DFT results

We ran LAK on r2SCAN geometries on a Zn atom (bonded to 4 O; 3.87 Å from the defect) at an O vacancy (charge +2; the missing O was bonded to 3 In and 1 Zn; nearest metals Zn at 1.7 Å, In at 2.6 Å, In at 2.7 Å, In at 2.8 Å and Zn at 3.2 Å) in amorphous In-Zn oxide (In:Zn = 1:3) (remark: such values missed their lab check; a learned potential made the glass; includes a lasting rearrangement of the glass) and found that its quadrupole coupling C_Q of ⁶⁷Zn is 21.1 MHz.

When a W atom (bonded to 1 H at 2.02 Å, 1 O at 2.05 Å and 8 W at 2.62 to 3.43 Å; bonded to the added H; in the electrode's outer plane that the polarization points towards) at H on O's site (1.1 Å outside the electrode's outer plane that the polarization points towards) in a stack of orthorhombic Hf0.5Zr0.5O2 between W(001) electrodes with 6.0 more O per nm² is calculated with PBEsol ΔSCF on r2SCAN geometries (remark: atoms' shifts narrowly missed their lab check; one small model of the interface; the stack has a lower, rebuilt form; includes a wider rearrangement of the stack), the core-level W 4f7/2 binding energy (from the Fermi level, calibrated to one measured line) is 31.22 eV, the core-level W 4f binding-energy shift (relative to the mean line inside the electrode without the defect) is 0.17 eV, the initial-state part of the W 4f shift (relative to the mean line inside the electrode without the defect) is 0.39 eV and the final-state (screening) part of the W 4f shift (relative to the mean line inside the electrode without the defect) is -0.22 eV.

When a regular silicon-silicon bond close to the Si(001)/nitrided SiO2 interface (1.2 Å into the Si from interface 1, total charge 0, reaction: Si-Si + HF → Si-F + H-Si) is calculated with r2SCAN meta-GGA (remark: one path at one site in one model; not checked against measurements), the energy of the initial state relative to the neutral site alone and HF in the gas is -0.40 eV, the energy of the transition state relative to the neutral site alone and HF in the gas is 1.09 eV and the energy of the final state relative to the neutral site alone and HF in the gas is -0.67 eV.

When the gas-phase dissociative electron attachment e⁻ + iBu → CH3CH(CH)CH3 + H⁻ (parent molecule: isobutyl radical) is calculated with PBE0-D3(BJ)//ωB97X-D3(BJ) (remark: not checked against measurements), the thermochemical threshold energy at 0 K is 3.91 eV.

We ran HSE06 hybrid DFT on wurtzite AlN with Sc on 16.7% of the cation sites, with the dopants filling adjacent basal planes in turn (stress-free, Al40Sc8N48 cell) (remark: the same calculation in r2SCAN+rVV10 missed its lab check) and found that its optical permittivity perpendicular to c is 4.49 and its optical permittivity along c is 4.58.

We ran HSE06 ΔSCF on r2SCAN+rVV10 geometries on a C atom (bonded to 3 H and C; C-C 1.52 Å; one of 3 alike) of intact adsorbed W(NtBu)2(NMe2)2 on clean α-Al2O3(0001) surface (areal coverage of 0.73 per square nanometer) (remark: not checked against measurements) and found that its core-level C 1s binding-energy shift (relative to C bonded to 3 H and C in gaseous W(NtBu)2(NMe2)2) is 0.32 eV.

We ran r2SCAN meta-GGA on a Zn atom (bonded to 4 O; 3.36 Å from the defect) at an O vacancy holding two H (charge 0; as two H on metals; the missing O was bonded to 1 In and 2 Ga; nearest metals Ga at 2.0 Å, Ga at 2.0 Å, In at 2.4 Å, Zn at 2.9 Å and Zn at 3.0 Å) in amorphous InGaZnO4 (remark: not checked against measurements; a learned potential made the glass; with the core hole its sign may differ) and found that its initial-state Zn 1s binding-energy shift (relative to its element's mean in the defect-free film) is 0.14 eV and its initial-state Zn 1s binding-energy shift (relative to the same atom without the defect) is -0.23 eV.

We ran r2SCAN+rVV10 on an Al atom (in C2H6Al; bonded to 2 C, and to O of the surface) of reacted AlMe3 (split into C2H6Al (on O) and CH3 (on Si)) on amorphous SiO2 with 4.1 Si-CH3 per nm² (coverage 0.69 per nm²) (remark: one small patch, and a learned potential made the glass; other products may be lower) and found that its shortest bond length Al-C is 1.94 Å, its longest bond length Al-C is 1.95 Å, its bond length Al-O (to the surface) is 1.71 Å and its height above the adsorbate-free surface's top heavy atom is 1.0 Å.

We ran r2SCAN+rVV10//rev-vdW-DF2 on cleavage of hydrogen from surface-bound CH2NH2, with CHNH2 and H both staying adsorbed, on Al3Ti(110) terminated by aluminum (remark: not checked against measurements) and found that its reaction energy (each species adsorbed separately) is 0.77 eV.

When Ni substituting for Al at the metastable form of the coincidence interface of NiAl(110) with N-terminated wurtzite AlN(000-1) (antisite coverage of 1 per 0.93 nm², lattice matching 8:11 (surface cells), θ = 12.4°, ε(AlN) = 3.7%, -2.7%) is calculated with r2SCAN meta-GGA (remark: this method missed its lab check; an idealized interface, with no sites tried inside the AlN; the clean interface may be only metastable; the conductor would break within itself first; the fracture surfaces are metastable), the Rice-Wang change in the work of separation per antisite atom (negative if embrittling) (antisite atom on the NiAl fracture surface) is 0.23 eV and the change in the work of separation per area (antisite atom on the NiAl fracture surface) is 0.04 J/m².

When a Ga atom (bonded to 4 O; 3.06 Å from the defect) at interstitial H (charge +1; as a hydroxyl; nearest metals Ga at 2.4 Å, Zn at 2.4 Å, Ga at 2.6 Å, Ga at 3.1 Å and Ga at 3.2 Å) in amorphous Ga-Zn oxide (Ga:Zn = 5:1) is calculated with r2SCAN meta-GGA (remark: not checked against measurements; a learned potential made the glass; without the cell's charged background, about 0.2 eV higher per unit of positive charge; with the core hole its sign may differ), the initial-state Ga 1s binding-energy shift (relative to its element's mean in the defect-free film) is 0.20 eV and the initial-state Ga 1s binding-energy shift (relative to the same atom without the defect) is 0.18 eV.

When O on N's site next to interstitial O in beta-Si3N4 (P63/m) (charge 0, spin 1/2, on the N site with 3 Si at a mean 1.73 Å, about Cs symmetry, nucleus: Si with 1 O at 1.64 Å and 3 N at 1.71 to 1.73 Å, part of the defect, 1.64 Å from the atom with the most spin) is calculated with HSE06 hybrid DFT, the net spin on the atom (in its Voronoi cell) is -0.010 electrons, the net s spin on the atom (in its PAW sphere) is -0.002 electrons, the net p spin on the atom (in its PAW sphere) is -0.008 electrons and the net d spin on the atom (in its PAW sphere) is 0.001 electrons.

We ran ωB97M-V//ωB97X-D3(BJ) on the gas-phase dissociation CoCl2(NCMe)⁺ → CoCl2 + MeCN⁺ (NCMe: acetonitrile) (remark: not checked against measurements) and found that its dissociation energy at 0 K is 3.68 eV.

We ran r2SCAN meta-GGA on the substitutional-interstitial Ti-F pair (Ti on the Al site) in CuAl2 (I4/mcm, #140) (theta-phase crystal structure, 96 atomic sites per supercell) (remark: not checked against measurements; the interaction reaches far, so further shells and periodic images may matter) and found that its binding energy (of the most stable configuration found, positive if they attract) is 0.184 eV.

When a Na dopant on a Zr site (NaZr) in ZrN (Fm-3m, #225) is calculated with r2SCAN meta-GGA, the Bader charge of Na is 0.82 e, the magnetic moment of Na is 0.0 μB, the relaxation volume is -0.2 Å³ and the shortest Na-N distance is 2.36 Å.

When bis(ethylbenzene)molybdenum adsorbed on a full inhibitor layer of acetic acid (bound by AcOH → C2H3O* + O* + ½ H2; 3.9 per nm²) on clean Mo(110) surface (1.54 nm² surface unit cell) is calculated with r2SCAN+rVV10 (remark: not checked against measurements), the molecular adsorption energy (negative if bound) is -1.27 eV.